Computed values

## Si (silicon), defect pair of a vacancy and interstitial hydrogen, overall spin moment 1 μB when the defect charge is 0, 2 μB when it is -1
HSE06 results
remark: the spin is unsure; the carrier changes its orbital on the way; from an extrapolated curve; such barriers missed their lab check, and real ones can be far lower
classical barrier to electron trapping by the defect in charge state 0, from configuration-coordinate curves: 0.01 eV

## baddeleyite-type hafnium oxide, defect pair of interstitial hydrogen and interstitial nitrogen, N↑ − N↓ equivalent to 1 μB at q = +1 and 0 μB at q = 0, higher-lying local minimum at q = 0
r2SCAN results
remark: one charge is never the lowest (negative U); the host also self-traps holes; from an extrapolated curve; such barriers missed their lab check, and real ones can be far lower
hole capture barrier Eb (classical, CCD, initial charge state q = 0): 0.01 eV

## α-quartz SiO2 (P3221), C on O's site next to interstitial H, net spin 1 μB at charge 0 and 0 μB at charge -1
HISS results
remark: such barriers missed their lab check, and real ones can be far lower
classical barrier to electron trapping by the defect in charge state 0, from configuration-coordinate curves: 0.71 eV
Eb (Marcus), electron capture, q = 0: 0.65 eV

## β-Si3N4 (P63/m), interstitial Au, net spin 1 μB at charge -2 and 0 μB at charge -3
DD-r²SCAN results
remark: one charge is never the lowest (negative U); such barriers missed their lab check, and real ones can be far lower
classical barrier to electron trapping by the defect in charge state -2, from configuration-coordinate curves: 0.00 eV
Eb (Marcus), electron capture, q = -2: 0.00 eV

## GaN (gallium nitride), substitutional lithium on the gallium site, overall spin moment 3 μB when the defect charge is +1, 2 μB when it is 0
HISS results
remark: the same atoms are lower as another defect; the spin is unsure; from an extrapolated curve; such barriers missed their lab check, and real ones can be far lower
classical barrier to electron trapping by the defect in charge state +1, from configuration-coordinate curves: 2.35 eV
hole capture barrier Eb (classical, CCD, initial charge state q = 0): 0.04 eV
Marcus activation energy for hole capture by the defect in charge state 0: 0.04 eV

## InGaZnO4 (IGZO) (P2/m, No. 10), substitutional antimony on the gallium site, cation-ordered cell, M = 1 μB at charge +1, M = 0 μB at charge 0
HISS results
remark: one charge is never the lowest (negative U); such barriers missed their lab check, and real ones can be far lower
classical barrier to electron trapping by the defect in charge state +1, from configuration-coordinate curves: 0.02 eV
Eb (Marcus), electron capture, q = +1: 0.03 eV
hole capture barrier Eb (classical, CCD, initial charge state q = 0): 0.57 eV
Marcus activation energy for hole capture by the defect in charge state 0: 0.60 eV

## AlN (aluminum nitride), substitutional ruthenium on the aluminum site, overall spin moment 1 μB when the defect charge is 0, 2 μB when it is -1
HISS results
remark: the spin is unsure; such barriers missed their lab check, and real ones can be far lower
classical barrier to electron trapping by the defect in charge state 0, from configuration-coordinate curves: 1.31 eV
Eb (Marcus), electron capture, q = 0: 1.26 eV

## monoclinic gallium oxide, interstitial nitrogen, N↑ − N↓ equivalent to 1 μB at q = 0 and 0 μB at q = -1, higher-lying local minimum at q = -1
HISS results
remark: such barriers missed their lab check, and real ones can be far lower
classical barrier to electron trapping by the defect in charge state 0, from configuration-coordinate curves: 0.06 eV
Eb (Marcus), electron capture, q = 0: 0.05 eV

## 4H-SiC (P63mc), interstitial B, net spin 0 μB at charge +1 and 1 μB at charge 0, in a metastable form at charge +1
HSE06 results
remark: one charge is never the lowest (negative U); from an extrapolated curve; such barriers missed their lab check, and real ones can be far lower
hole capture barrier Eb (classical, CCD, initial charge state q = 0): 0.97 eV

## bixbyite indium oxide, substitutional iron on the indium site, 6-fold O-coordinated In site, mean distance 2.19 Å, total magnetic moment 4 μB for q = +1 and 5 μB for q = 0
r2SCAN results
remark: such barriers missed their lab check, and real ones can be far lower
classical barrier to electron trapping by the defect in charge state +1, from configuration-coordinate curves: 0.00 eV

## Ge (germanium), vacancy, overall spin moment 0 μB when the defect charge is 0, 1 μB when it is -1
r2SCAN results
remark: the spin is unsure; the carrier changes its orbital on the way; depends on the cell's size; from an extrapolated curve; such barriers missed their lab check, and real ones can be far lower
classical barrier to electron trapping by the defect in charge state 0, from configuration-coordinate curves: 0.89 eV

## alpha-alumina (R-3c, No. 167), missing oxygen atom, overall spin moment 0 μB when the defect charge is 0, 1 μB when it is -1
r2SCAN results
remark: one charge is never the lowest (negative U); from an extrapolated curve; such barriers missed their lab check, and real ones can be far lower
classical barrier to electron trapping by the defect in charge state 0, from configuration-coordinate curves: 0.39 eV
Eb (Marcus), electron capture, q = 0: 0.38 eV

## zinc-blende Si0.5Ge0.5 (F-43m, No. 216), substitutional rhenium on the silicon site, ordered-alloy cell, N↑ − N↓ equivalent to 1 μB with defect charge 0 and 0 μB with defect charge -1
HSE06 results
remark: from an extrapolated curve; such barriers missed their lab check, and real ones can be far lower
hole capture barrier Eb (classical, CCD, initial charge state q = -1): 0.98 eV